P6/mmm NbB2(10-11) on F-43m ZnTe(110) by r²SCAN+rVV10 with HSE06 band edges (remark: this method failed a lab check: a barrier's change between two metals on one substrate) => n-type Schottky barrier height 1.23 eV, p-type Schottky barrier height 0.81 eV
P63/mmc BN(0001) on Immm LiC(101) by r²SCAN+rVV10 => work of separation per unit area 0.31 J m⁻², shortest interatomic distance across the interface 2.46 Å, interfacial dipole shift -0.18 eV
CsCl(110) on top of Cu2O(110) by r²SCAN+rVV10 with HSE06 band edges => VBO (CsCl − Cu2O) -3.06 eV, CBO (CsCl − Cu2O) 1.57 eV
Cd on diamond(110) by r²SCAN with HSE06 band edges (remark: this method failed its lab check) => n-type Schottky barrier height 3.86 eV, p-type Schottky barrier height 1.44 eV
Ge/Si0.25Ge0.75(001) heterojunction with an interfacial Ge or Si atom replaced by Mg, 1.59×10¹⁴ atoms/cm² by r2SCAN meta-GGA (remark: the alloy is an ordered stand-in) => energy at the Ge site in bulk Si0.25Ge0.75 relative to the main interface site 0.22 eV, energy at the Si site in bulk Si0.25Ge0.75 relative to the main interface site 0.21 eV, energy change on moving the dopant from the main interface site to the Si site in the sixth atomic layer on the Si0.25Ge0.75 side 0.21 eV, energy relative to the main interface site (Si site, third atomic layer of Si0.25Ge0.75) 0.21 eV, E(Si site, 2nd Si0.25Ge0.75 atomic layer) − E(main interface site) 0.19 eV, total energy with the impurity replacing Ge in the first atomic layer of Si0.25Ge0.75 minus that with it at the main interface site 0.18 eV
InAlAs2(001) with a LaPd5 overlayer by r²SCAN with HSE06 band edges (remark: this method failed its lab check) => n-type Schottky barrier height 0.61 eV, p-type Schottky barrier height 0.75 eV
CdSe(000-1) with an IrSi overlayer by r2SCAN meta-GGA => specific interfacial energy 1.58 J m⁻²
I4/mmm NbGa3(112) on P-1 HfZrO4(001) [baddeleyite (001)] by r²SCAN+rVV10 => shortest interatomic distance across the interface 2.10 Å, interfacial dipole shift -0.04 eV
Ir(100)/Pb2ZrTiO6(110) [perovskite (100)] Schottky contact by r²SCAN+rVV10 with HSE06 band edges (remark: this method failed a lab check: a barrier's change between two metals on one substrate) => p-type Schottky barrier height 1.81 eV
arsenene monolayer in contact with Re(0001) by r²SCAN+rVV10 => work per unit area to rigidly separate the interface 1.767 J m⁻², interlayer distance 2.415 Å, contact work function 5.125 eV, vacuum level change (sheet-covered minus bare surface) -0.723 eV
Ti(10-11) on top of VFeSb(110) by r²SCAN+rVV10 (remark: this method failed a lab check: work of separation) => work of separation per unit area 3.98 J m⁻²
YIr2(110) on top of YNiBi(110) by r²SCAN+rVV10 (remark: this method failed a lab check: work of separation) => work of separation per unit area 2.96 J m⁻²
InGaAs2(100) [zincblende (110)] on top of MgF2(110) by r²SCAN+rVV10 with HSE06 band edges => VBO (InGaAs2 − MgF2) 6.40 eV, CBO (InGaAs2 − MgF2) -2.67 eV
2D heterostructure HfS2/MoSTe by r²SCAN+rVV10 (remark: unreliable, as it has next to no gap) => interlayer binding energy per unit area 16.37 meV/Å², interlayer distance 3.62 Å, dipole-induced potential step at the interface 0.518 eV
crystalline Lu3Hf on amorphous Al2O3 with 2 O/nm² between them by r2SCAN meta-GGA (remark: a learned potential made the glass) => work function of the separated electrode 3.321 eV, unrelaxed W_ad 4.179 J m⁻²
monolayer WS2 on TaC(100) by r²SCAN+rVV10 => work per unit area to rigidly separate the interface 0.683 J m⁻², interlayer distance 2.995 Å, contact work function 3.638 eV, vacuum level change (sheet-covered minus bare surface) 0.433 eV
a-HfO2 covered by crystalline W3Mo by r²SCAN with HSE06 band edges (remark: a learned potential made the glass; doubtful) => p-type Schottky barrier height 3.966 eV
AlGaN2(0001) with a ScIn3 overlayer by r²SCAN with HSE06 band edges (remark: this method failed its lab check) => n-type Schottky barrier height 1.79 eV, p-type Schottky barrier height 2.39 eV
tetragonal YSi2(001) on top of MnIr(112) by r²SCAN+rVV10 => work of separation per unit area 4.22 J m⁻², shortest interatomic distance across the interface 2.30 Å, Φ(YSi2) − Φ(MnIr) 0.19 eV
VIr3(100) on top of Zn2SnO4(001) [spinel (100)] by r²SCAN+rVV10 => shortest interatomic distance across the interface 1.76 Å, interfacial dipole shift 1.03 eV
P213 ZrOS(110) on Cmcm Sr2Ta2O7(010) by r²SCAN+rVV10 => work of separation per unit area 1.33 J m⁻², shortest interatomic distance across the interface 2.16 Å, interfacial dipole shift 1.46 eV
TaPt2 on InP(110) by r²SCAN with HSE06 band edges (remark: this method failed its lab check) => n-type Schottky barrier height 0.16 eV, p-type Schottky barrier height 1.18 eV
AlGaN2(10-10) with a TaAl3 overlayer by r2SCAN meta-GGA => specific interfacial energy 1.67 J m⁻²
PrCd(100) on top of Cu2HgGeS4(001) by r²SCAN+rVV10 => shortest interatomic distance across the interface 2.85 Å, interfacial dipole shift -2.06 eV
I-42d ZnSnP2(110) on P31c Si3N4(10-10) by r²SCAN+rVV10 with HSE06 band edges => VBO (ZnSnP2 − Si3N4) 1.95 eV, CBO (ZnSnP2 − Si3N4) -2.47 eV
CuGaSe2(110) on top of GaAs(110) by r²SCAN+rVV10 => VBO (CuGaSe2 − GaAs) 0.09 eV
ZrS2 monolayer in contact with Ag(110) by r²SCAN+rVV10 => work per unit area to rigidly separate the interface 0.934 J m⁻², interlayer distance 2.282 Å, contact work function 4.148 eV, vacuum level change (sheet-covered minus bare surface) 1.084 eV
Ni(001) on SrMoO4(001) (scheelite structure) by r²SCAN+rVV10 (remark: this method failed a lab check: a work of adhesion's change between two substrates) => interface separation energy 1.22 J m⁻², W_ad (capped at 2γ_metal) 1.22 J m⁻², Young's contact angle 126 °
YSi on Si(001), with segregated Mo by r²SCAN with HSE06 band edges (remark: this method failed its lab check) => n-type Schottky barrier height 0.35 eV, p-type Schottky barrier height 0.77 eV
CuBr(110) on top of ZnSiAs2(110) by r²SCAN+rVV10 with dielectric-dependent hybrid r²SCAN band edges (remark: this method missed its lab check) => VBO (CuBr − ZnSiAs2) -0.71 eV, CBO (CuBr − ZnSiAs2) 0.19 eV
4H-SiC(0001) with a PdAs2 overlayer by r²SCAN with HSE06 band edges (remark: this method failed its lab check) => n-type Schottky barrier height 0.91 eV, p-type Schottky barrier height 2.23 eV
β-AlIn0.25Ga0.75O3/β-Ga2O3 heterojunction, pseudomorphic on β-Al0.5Ga1.5O3(001) by a dielectric-dependent hybrid+SOC (remark: this method failed a lab check: barrier for holes) => VBO (β-AlIn0.25Ga0.75O3 − β-Ga2O3) -0.120 eV